DFT results

TiVO4 (Pmc21) by DFT (PBEsol) => N(E) within ~0.4 eV of EF 0.240 states/eV per atom, spin polarization around the Fermi energy 68.65 %, maximum spin magnetic moment on a single atom 0.954 μ_B
Cu3 In2 Pd1 Zr2 (P-4m2), Zn_In, 1/8 substitution by HSE06 hybrid DFT => N(E) within ~0.4 eV of EF 0.225 states/eV per atom